substitutional Pb solute at the (221)[1-10] Σ9 symmetric tilt grain boundary of fcc Al, coverage of 1 Pb per 0.48 nm² of grain boundary, strained in tension perpendicular to the boundary at 0 K without Poisson contraction, 80-site bicrystal supercell with a smallest lateral dimension of 5.6 Å and boundaries separated by 14 Å by DFT-PBEsol (remark: not checked against measurements; a rearranged structure's, as it gave way in part first, so it may depend much on the loading steps; usually a few % past an instability) → ideal tensile strength (the highest normal stress) 9.0 GPa
copper [Fm-3m], ordered alloy formed by replacing 1 out of every 16 Cu atoms with Nb, neutral Im-3m Cu<sub>15</sub>Nb cell, [110] uniaxial tensile loading, all other stresses relaxed to zero by DFT-r2SCAN (remark: not checked against measurements; earlier instabilities weren't tested) → ideal tensile strength (first peak of the true stress) 4.10 GPa, engineering tensile strain at the peak stress 6.2 %, change in the ideal tensile strength from the pure host's -24.4 %
AlN [F-43m], in tension along [100], other stresses relaxed by DFT-r2SCAN (remark: this method missed its lab check; in r2SCAN an instability sets in before the peak) → ideal tensile strength (first peak of the true stress) 98.5 GPa, ratio of the ideal strength to the Young's modulus 0.497
cubic nickel disilicide [Fm-3m], C1 (fluorite) structure, fully relaxed tensile deformation in the [100] direction by DFT-PBEsol (remark: the same calculation in r2SCAN missed its lab check; in r2SCAN an instability sets in before the peak) → ideal tensile strength (first peak of the true stress) 32.3 GPa
Co [P63/mmc], under a constant hydrostatic tension of 2 GPa, in tension along [0001], other stresses relaxed, stress and strain counted from the hydrostatic state by DFT-r2SCAN (remark: not checked against measurements; this functional wrongly puts hcp cobalt above fcc, which may make its peak early; in PBEsol an instability sets in before the peak) → ideal tensile strength (first peak of the true stress) 36.0 GPa, engineering tensile strain at the peak stress 30 %
ruthenium [P6<sub>3</sub>/mmc], ordered alloy formed by replacing 1 out of every 16 Ru atoms with Ge, Ru<sub>15</sub>Ge (P-6m2), uncharged cell, stretched in the [0001] direction with all other strains free to relax by RPBE (remark: not checked against measurements; earlier instabilities weren't tested; the pure host has one before its peak) → ideal tensile strength (first peak of the true stress) 29.6 GPa, engineering tensile strain at the peak stress 11.4 %, change in the ideal tensile strength from the pure host's -25.7 %
Mo [Im-3m], ordered alloy with Fe on 1 of 16 Mo sites, neutral Mo15Fe cell of symmetry Pm-3m, in tension along [100], other stresses relaxed by DFT-PBEsol (remark: not checked against measurements; earlier instabilities weren't tested) → ideal tensile strength (first peak of the true stress) 26.6 GPa, engineering tensile strain at the peak stress 12 %, change in the ideal tensile strength from the pure host's -11.8 %
cubic strontium fluoride [Fm-3m], C1 (fluorite) structure, fully relaxed tensile deformation in the [111] direction by DFT-r2SCAN (remark: this method missed its lab check) → ideal tensile strength (first peak of the true stress) 7.15 GPa, ratio of the ideal strength to the Young's modulus 0.083
Sn substituting for Au at the Σ9 (221)[1-10] symmetric tilt grain boundary in fcc Au, one Sn atom per 0.51 nm² of boundary, pulled along its normal at 0 K with the lateral lattice held, 76-site bicrystal 5.8 Å across at its narrowest with boundaries 13 Å apart by DFT-r2SCAN (remark: not checked against measurements; usually a few % past an instability) → ideal tensile strength (the highest normal stress) 8.1 GPa
trigonal lanthanum oxide [P-3m1], A-type structure, [2-1-10] uniaxial tension, remaining stress components relaxed to zero by HSE06 on r2SCAN geometries (remark: the same calculation in r2SCAN missed its lab check; in r2SCAN an instability sets in before the peak) → ideal tensile strength (estimated at r2SCAN's peak strain) 17.0 GPa
gallium arsenide [F-43m], ordered alloy formed by replacing 1 out of every 8 Ga atoms with C, Ga<sub>7</sub>CAs<sub>8</sub> (F-43m), uncharged cell, stretched in the [111] direction with all other strains free to relax by RPBE (remark: not checked against measurements; the structure may change to another form before the highest stress; earlier instabilities weren't tested; the guest probably rearranges at a first, lower peak) → ideal tensile strength (a later, higher peak of the true stress) 6.91 GPa
cubic beryllium selenide [F-43m], under [111] uniaxial tensile stress by HSE06 on r2SCAN geometries (remark: the same calculation in r2SCAN missed its lab check) → ideal tensile strength (estimated at r2SCAN's peak strain) 13.2 GPa
perfect crystal of C11b MoSi2, uniaxial tension normal to (112) at 0 K, lateral lattice fixed, no shear, minimal cell (slip suppressed) by RPBE (remark: not checked against measurements) → ideal tensile strength (the highest normal stress) 32.6 GPa
titanium nitride [Fm-3m], ordered alloy formed by replacing 1 out of every 8 Ti atoms with Fe, neutral Ti7FeN8 cell of symmetry Fm-3m, in tension along [100], other stresses relaxed by DFT-r2SCAN (remark: not checked against measurements; earlier instabilities weren't tested; the pure host has one before its peak) → ideal tensile strength (first peak of the true stress) 32.3 GPa, engineering tensile strain at the peak stress 15 %, change in the ideal tensile strength from the pure host's -5.1 %
hexagonal tantalum nitride [P-62m], ε-phase, tensile loading axis [10-10], lateral and shear stresses relaxed by DFT-r2SCAN (remark: this method missed its lab check) → ideal tensile strength (first peak of the true stress) 52.1 GPa, ratio of the ideal strength to the Young's modulus 0.113
cubic zirconium carbide [Fm-3m], under [100] uniaxial tensile stress by DFT-PBEsol (remark: the same calculation in r2SCAN missed its lab check; in r2SCAN an instability sets in before the peak) → ideal tensile strength (first peak of the true stress) 33.3 GPa
tungsten [Im-3m], ordered alloy formed by replacing 1 out of every 16 W atoms with Au, charge-neutral W<sub>15</sub>Au cell with Pm-3m symmetry, uniaxial tensile loading along [100], all other stress components relaxed to zero by DFT-PBEsol (remark: not checked against measurements; the functionals may not fail in the same way; earlier instabilities weren't tested) → ideal tensile strength (first peak of the true stress) 19.9 GPa, engineering tensile strain at the peak stress 10 %, change in the ideal tensile strength from the pure host's -33.4 %
cubic beryllium telluride [F-43m], under [110] uniaxial tensile stress by DFT-r2SCAN (remark: this method missed its lab check) → ideal tensile strength (first peak of the true stress) 11.7 GPa, ratio of the ideal strength to the Young's modulus 0.109
CaO [Fm-3m], in tension along [100], other stresses relaxed by HSE06 on r2SCAN geometries (remark: the same calculation in r2SCAN missed its lab check; in r2SCAN an instability sets in before the peak) → ideal tensile strength (estimated at r2SCAN's peak strain) 11.9 GPa
cubic indium arsenide [F-43m], pulled along [100] under a steady isostatic pressure of 4 GPa, otherwise free to deform, stress and strain zeroed after pressurization by HSE06 on r2SCAN geometries (remark: not checked against measurements; in r2SCAN an instability sets in before the peak) → ideal tensile strength (estimated at r2SCAN's peak strain) 18.2 GPa
hexagonal vanadium aluminum carbide [P6<sub>3</sub>/mmc], MAX phase, [2-1-10] uniaxial tension, transverse stresses relaxed by RPBE (remark: the same calculation in r2SCAN missed its lab check; in r2SCAN an instability sets in before the peak) → ideal tensile strength (first peak of the true stress) 30.8 GPa
cubic aluminum antimonide [F-43m], under [100] uniaxial tensile stress by DFT-r2SCAN (remark: this method missed its lab check) → ideal tensile strength (first peak of the true stress) 16.9 GPa, ratio of the ideal strength to the Young's modulus 0.280
VN [Fm-3m], in tension along [110], other stresses relaxed by DFT-r2SCAN (remark: this method missed its lab check; in r2SCAN the structure is unstable, or nearly so, even before it's strained; earlier instabilities weren't tested) → ideal tensile strength (first peak of the true stress) 57.5 GPa, ratio of the ideal strength to the Young's modulus 0.136
Rh2Si [Pnma], Co2Si-type structure, axes b < a < c, in tension along [100], other stresses relaxed by DFT-PBEsol (remark: the same calculation in r2SCAN missed its lab check) → ideal tensile strength (first peak of the true stress) 14.1 GPa